Calculated properties

PET-MAD-S 1.6 (machine-learned potential) predicts that Na₆AsPS₈ (Pm, monoclinic) has a S-wave velocity of the polycrystalline material of 1.607 km s⁻¹ and a Debye temperature from elastic wave velocities of 182.2 K.

vdW-DF-cx gives IrPtLaP₂ (I4̄m2, tetragonal) an average volume per atom of 17.5 Å^3/atom.

r2SCAN+SOC predicts that TaNb2WP4 (Pmm2) has an average volume per atom of 15.5 Å^3/atom.

rSCAN predicts that Ag₄MgCa (F4̄3m, cubic) has a N(E) within ~0.2 eV of E_F of 0.476 states/eV per atom.

sX-LDA predicts that scheelite SrWO4 (I41/a) has a calculated E_gap of 5.88 eV.

PBEsol gives FeAuF6 (R-3) (+1.6% biaxial strain in the (10-10) plane) an average volume per atom of 15.1 Å^3/atom.

r2SCAN predicts that Al₄Mo₃Nb (Pm, monoclinic) has a frequency of the lowest Γ-point optical mode (negative values denote imaginary frequencies) of 113.5 cm^-1.

r2SCAN gives BaSiClF₅ (I4mm, tetragonal) an average volume per atom of 21.5 Å^3/atom.

PBEsol predicts that Ta2PdSb3 (P-4m2) has a N(E) within ~0.4 eV of E_F of 0.586 states/eV per atom.

LDA gives ZnPb₂SSe₂ (Imm2, orthorhombic) a calculated E_gap of 0.00 eV.

r2SCAN gives Sc₃CdN (Pm3̄m, cubic) a frequency of the lowest Γ-point optical mode (negative values denote imaginary frequencies) of 140.3 cm^-1.

r2SCAN gives PbCa₂SrTe₄ (P2/m, monoclinic) (remark: doubtful) an electron effective mass m* of 0.40 m₀.

MACE-MPA-0 (machine-learned potential) predicts that Sn₂Ni₃Pd₂ (R3̄m, rhombohedral) has an average volume per atom of 15.0 Å^3/atom.

HSE06 predicts that ordered Al₁.₅In₀.₅S₃ (Cm, monoclinic) has an average volume per atom of 25.8 Å^3/atom.

r2SCAN predicts that SnGeSi₄ (P3m1, trigonal) ([0001] axis strained uniaxially by -0.8%) has a N(E) within ~0.4 eV of E_F of 0.062 states/eV per atom, a total energy per atom referenced to zero strain of 0.716 meV/atom and a uniaxial tensile stress (negative in compression) of -1.281 GPa.

r2SCAN+D4 predicts that ordered K₁.₅Rb₀.₅AgSb (Pm, monoclinic) (remark: doubtful: it includes the strain energy of another functional's geometry) has a heat of formation of -0.46 eV atom⁻¹.